- alpha-cristobalite SiO₂ (101) surface carrying 4.9 × 10¹⁴ single silanols/cm², band of the O-H stretch of OH bonded to two Hf (one mode per cell) at the reacting site after the step Hf-O-H* + Hf(NMe2)4 → Hf-O-Hf(NMe2)3* + HNMe2 (earlier: HfCl4 binds at O-H and loses Cl as HCl, then H2O replaces the grafted group's Cl with OH, releasing HCl (three times)), cell area 1.6 nm²: rev-vdW-DF2 (remark: the product may have lower forms) mean bond distance of the stretching bonds 0.970 Å